compound & system & functional & ionization potential (IP) [eV] \\
\hline
CdI2-type tin diselenide(10$\bar{1}$3) & top layer Se, then Se, Sn and Se, from the bulk band edges & HSE06 hybrid DFT & 6.79 \\